DFT results

r²SCAN-D4//ωB97X-D3(BJ) run on gas-phase dissociative ionization e⁻ + Co(NH2)(iPr-amd) → Co(iPr-amd) + NH2⁺ + 2 e⁻, iPr-amd: N,N'-diisopropylacetamidinato (remark: not checked against measurements) finished: 0 K thermochemical limit for the reaction = 14.70 eV